DFT results

When BaSr₃ (Fm-3m) is calculated with PET-MAD-S 1.6 (machine-learned potential), the shear modulus (Hill average) is 4.31 GPa, the Young's modulus (Hill average) is 11.43 GPa, the energy of mixing from Sr and Ba in the Im-3m structure is -1.618 meV/atom and the Poisson's ratio (Hill average) is 0.327.

When Au₂In₃Sn (R3m) is calculated with PET-OMAD-S (machine-learned potential), the shear modulus (Hill average) is 12.15 GPa, the Young's modulus (Hill average) is 34.38 GPa, the elastic constant C11 is 83.46 GPa, the elastic constant C12 is 59.67 GPa, the elastic constant C13 is 59.74 GPa and the elastic constant C33 is 83.72 GPa.

When AlAs (F-43m) is measured, the shear modulus is 42.4 GPa, the Young's modulus is 116 GPa, the C11 is 119.9 GPa (zincblende), the C12 is 57.5 GPa (zincblende) and the C44 is 57 GPa (zincblende, 298 K). When zinc-blende AlAs (F-43m) is calculated with MACE-MPA-0 (machine-learned potential), the shear modulus (Hill average) is 35.29 GPa, the Young's modulus (Hill average) is 93.08 GPa, the elastic constant C11 is 114.8 GPa, the elastic constant C12 is 71.03 GPa and the elastic constant C44 is 48.63 GPa.

We ran MACE-MPA-0+D3(BJ) (machine-learned potential) on Hf₂ZrS₆ (C2/m) and found that its shear modulus (Hill average) is 25.26 GPa and its Young's modulus (Hill average) is 64.26 GPa.

We ran PET-OMat-S (machine-learned potential) on Ta₂Nb₂AsP₃ (Cm) and found that its shear modulus (Hill average) is 106.9 GPa, its Young's modulus (Hill average) is 270.6 GPa and its Poisson's ratio (Hill average) is 0.266.

When NaLiTaNbO₆ (R3) is calculated with PBEsol, the shear modulus (Hill average) is 67.97 GPa, the Young's modulus (Hill average) is 168.8 GPa, the elastic constant C11 is 204.2 GPa, the elastic constant C12 is 48.84 GPa, the elastic constant C13 is 64.85 GPa and the elastic constant C33 is 219.1 GPa.

We ran SevenNet-0 (machine-learned potential) on Mg₂Cd₂SnSiO₈ (Imm2) and found that its shear modulus (Hill average) is 37.95 GPa, its Young's modulus (Hill average) is 103.7 GPa, its highest zone-centre vibration of the computed cell is 731.3 cm⁻¹ and its energy of mixing from Mg4SnSiO8 and Cd4SnSiO8 in the F-43m structure is 32.60 meV/atom.

We ran MACE-MPA-0 (machine-learned potential) on Co2NiCu2 (Immm) and found that its shear modulus (Hill average) is 72.33 GPa, its Young's modulus (Hill average) is 188.5 GPa, its Poisson's ratio (Hill average) is 0.303, its longitudinal speed of sound in a polycrystal is 5.367 km/s, its transverse speed of sound in a polycrystal is 2.852 km/s and its elastic Debye temperature is 422.3 K.

We ran PET-OMat-S (machine-learned potential) on RuNiCu₂Al₄ (Cmmm) and found that its shear modulus (Hill average) is 63.52 GPa and its Young's modulus (Hill average) is 166.9 GPa.

We ran MACE-MPA-0 (machine-learned potential) on SnPb₅Cd₂Se₂Te₆ (Fmmm) and found that its shear modulus (Hill average) is 19.09 GPa, its Young's modulus (Hill average) is 49.56 GPa and its highest zone-centre vibration of the computed cell is 126.2 cm⁻¹.

We ran GFN1-xTB (tight binding) on InGa₄P₂As₃ (R3m) and found that its shear modulus (Hill average) is 28.88 GPa, its Young's modulus (Hill average) is 75.11 GPa, its elastic constant C11 is 105.9 GPa, its elastic constant C12 is 42.12 GPa, its elastic constant C13 is 36.54 GPa and its elastic constant C33 is 122.1 GPa.

When Fe₂PtPd (Cmmm) is calculated with SevenNet-l3i5 (machine-learned potential), the shear modulus (Hill average) is 53.28 GPa, the Young's modulus (Hill average) is 145.2 GPa and the Poisson's ratio (Hill average) is 0.362.

When Al₅PSb₂As₂ (Cm) is calculated with PET-OMat-S (machine-learned potential), the shear modulus (Hill average) is 35.67 GPa, the Young's modulus (Hill average) is 89.57 GPa, the highest zone-centre vibration of the computed cell is 401.2 cm⁻¹, the energy of mixing from Al5PAs4 and Al5PSb4 in the Imm2 structure is 16.60 meV/atom, the Poisson's ratio (Hill average) is 0.256 and the Vickers hardness (empirical estimate) is 5.386 GPa.

We ran PET-MAD-S 1.6 (machine-learned potential) on Li₄La₄SiGe₅ (Cm) and found that its shear modulus (Hill average) is 38.74 GPa, its Young's modulus (Hill average) is 94.74 GPa, its highest zone-centre vibration of the computed cell is 424.3 cm⁻¹, its energy of mixing from Li2La2Ge3 and Li2La2Si3 in the Cmcm structure is -6.541 meV/atom, its Poisson's ratio (Hill average) is 0.223 and its longitudinal speed of sound in a polycrystal is 4.512 km/s.

When HfZr₃N₄ (P-6m2) is calculated with PET-OMAD-S (machine-learned potential), the shear modulus (Hill average) is 146.7 GPa, the Young's modulus (Hill average) is 362.9 GPa, the elastic constant C11 is 433.0 GPa, the elastic constant C12 is 145.9 GPa, the elastic constant C13 is 115.3 GPa and the elastic constant C33 is 453.1 GPa.

When ScIn2AlO6 (R3) is calculated with MACE-MPA-0+D3(BJ) (machine-learned potential), the shear modulus (Hill average) is 81.11 GPa, the Young's modulus (Hill average) is 211.0 GPa, the elastic constant C11 is 313.7 GPa, the elastic constant C12 is 144.8 GPa, the elastic constant C13 is 109.1 GPa and the elastic constant C33 is 250.9 GPa.